Calculated properties

Q: What does optPBE-vdW give for C2N2S3 (Pnma) (at 2 GPa)?
A: The calculated band gap is 2.17 eV.